DFT results

Crystal	System	Method	Remark	Shortest interfacial F-Hf bond, adsorbate F to substrate Hf [Å]	Largest change in Xe–F bond distance upon adsorption [Å]
XeF2 adsorbed on an amorphous HfO2 surface carrying 6.7 F per nm²	0.84 intact molecules per nm²	r2SCAN+rVV10	one small patch, and a learned potential made the glass; the surface is metastable, as it has a lower form; at best metastable, as a reacted form is lower in r2SCAN+rVV10	2.19	0.105